Computed values

[r2SCAN+rVV10] Mo2VSe2Te4 (space group No. 156), +2% isotropic strain within the (0001) plane: lattice strain perpendicular to the (0001) planes = -2.402 %
[BLYP] Cs4PtO4 (space group No. 12), +3% isotropic strain within the (001) plane: mean density of states in a window of roughly ±0.2 eV centred on E_F = 1.418 states/eV per atom
[SevenNet-l3i5 (machine-learned potential)] RhNi4 (space group No. 139), +2% isotropic strain within the (001) plane: strain energy per atom = 3.122 meV/atom, average in-plane stress (tensile positive) = 1.895 GPa
[PET-OMat-S (machine-learned potential)] Zr4NbN5 (space group No. 166): lowest zone-center optical phonon frequency (negative if imaginary) = 102.9 1/cm
[DFT-PBEsol] Zr2Ti2Ag (space group No. 65): volume = 18.8 A^3/atom
[DFT (r2SCAN)] BaSrHgP2 (space group No. 36): volume = 28.6 A^3/atom
[DFT (LDA)] GaAlPAs (space group No. 25), -2% isotropic strain within the (001) plane: volume = 20.8 A^3/atom
[hybrid DFT (HSE06)] TlGa3Al3Sb7 (space group R3m): computed smallest valence-to-conduction band gap at the same k-point = 0.232 eV
[DFT-PBEsol] IrPd2AgO6 (space group No. 146): mean density of states in a window of roughly ±0.2 eV centred on E_F = 0.643 states/eV per atom
[DFT (r2SCAN)] SrAg2 (space group P6/mmm): D_calc = 6.299 g/cm^3, mean nearest-neighbour distance = 2.974 Å, a-axis length = 4.763 Å, cell length c = 4.070 Å, ⟨d_NN⟩ (Sr site, 12-fold coordination) = 3.421 Å
[mBEEF] LaY2RhPd2Ge3 (space group Amm2): mean density of states in a window of roughly ±0.2 eV centred on E_F = 0.433 states/eV per atom
[PET-OMat-S (machine-learned potential)] ZrFe5B2 (space group No. 71): VRH shear modulus G = 91.61 GPa, modulus of elasticity (Hill average) = 232.7 GPa, Voigt-Reuss-Hill Poisson ratio ν_VRH = 0.270, longitudinal sound velocity v_l (polycrystalline) = 6.286 km s⁻¹, S-wave velocity of the polycrystalline material = 3.528 km s⁻¹, Θ_D (elastic) = 524.7 K
[HSEsol] CoPt2In3 (space group No. 164): mean density of states in a window of roughly ±0.2 eV centred on E_F = 0.232 states/eV per atom, spin polarization P close to the Fermi level = -6.72 %, maximum spin magnetic moment on a single atom = 1.909 Bohr magnetons
[PBEsol+SOC] TiSi3VC5 (space group P3m1), on the lattice of TiSi3TaC5: net spin moment = 0.03 μB/atom
[DFT-PBEsol] GaB3N3P (space group No. 38): refractive index at 193 nm = 1.425, Im(ñ) at 193 nm = 1.456
[MS2] W2Co3Ag3 (space group Amm2), at 5 GPa: mean density of states in a window of roughly ±0.2 eV centred on E_F = 0.974 states/eV per atom
[DFT-PBEsol] HfFeH (space group No. 51): E_form = -0.38 eV/atom
[HSE12s] XA-type Fe2CoSi: computed energy gap = 0.00 eV
[DFT-PBEsol] MnIr2Ge (space group No. 225), same cell size and shape as ZnIr2Ge: mean density of states in a window of roughly ±0.2 eV centred on E_F = 0.593 states/eV per atom, average v_F = 3.234 10⁵ m/s, spin polarization P close to the Fermi level = 10.94 %, single-crystal elastic constant C11 = 203.9 GPa, single-crystal elastic constant C12 = 291.1 GPa, single-crystal elastic constant C44 = 106.7 GPa
[DFT (r2SCAN)] CaYB2Se6 (space group No. 148) (remark: doubtful: the average over energy may be far from the value at the Fermi level itself, and can even change the other way): mean density of states in a window of roughly ±0.2 eV centred on E_F = 0.707 states/eV per atom
[DFT-PBEsol] Sn2GePb (space group No. 122), uniaxially strained by +1.5% along [001]: mean density of states in a window of roughly ±0.2 eV centred on E_F = 0.112 states/eV per atom, strain energy per atom = 0.831 meV/atom, uniaxial stress (tension positive) = 0.580 GPa
[DFT-PBEsol] Cs3NbO4 (space group No. 44), +0.75% isotropic strain within the (001) plane: effective mass of electrons = 0.53 m_e
[r2SCAN+D3(BJ)] Sn5SSe5Te4 (space group No. 156), +2% isotropic strain within the (0001) plane: a-axis length = 3.996 Å, cell length c = 31.28 Å, D_calc = 5.876 g/cm^3, mean nearest-neighbour distance = 2.805 Å, smallest first-neighbour distance of tellurium = 2.907 Å, longest center-to-vertex distance in the Te coordination polyhedron = 2.924 Å
[DFT (r2SCAN)] Mo4W5 (space group No. 12), -1% isotropic strain within the (001) plane: computed energy gap = 0.00 eV